According to r2SCAN, a Ga atom (bonded to 4 O; 3.49 Å from the defect) at an O vacancy holding one H (charge -1; as H on metal; the missing O was bonded to 2 Ga and 1 Zn; nearest metals Ga at 1.8 Å, Ga at 1.9 Å, Zn at 2.4 Å, Zn at 3.1 Å and Zn at 3.3 Å) in InGaZnO4 (amorphous, low density, 5.24 g/cm³) (remark: not checked against measurements; a learned potential made the glass; metals trap two of the electrons, and in HSE06 such forms are almost never as stable as charge +1; without the cell's charged background, about 0.2 eV higher per unit of positive charge; with the core hole its sign may differ) has a Ga 1s binding energy shift in the initial-state approximation, relative to the Ga mean in the pristine film of 0.48 eV and a Ga 1s binding energy shift without final-state effects, relative to the same atom in the absence of the defect of 0.09 eV.